We ran PBEsol on Ba4TiSn3S12 (space group I4mm) (remark: doubtful: the cell and its end members may not have kept one structure) and found that its energy of mixing from BaTiS3 and BaSnS3 in the P4mm structure is 28.78 meV/atom.